Simulation summary

1. non-crystalline In-Ga oxide of metal composition In:Ga = 1:2, O atom (bonded to 3 Ga; 2.69 Å from the defect) at interstitial H (charge -1; as H on metal; nearest metals Ga at 1.6 Å, Ga at 1.8 Å, Ga at 2.9 Å, Ga at 3.1 Å and In at 3.2 Å): HSE06 on r2SCAN geometries (remark: such values missed their lab check; a learned potential made the glass; usually not the lowest form at this charge; includes a lasting rearrangement of the glass) quadrupole coupling C_Q of ¹⁷O 6.18 MHz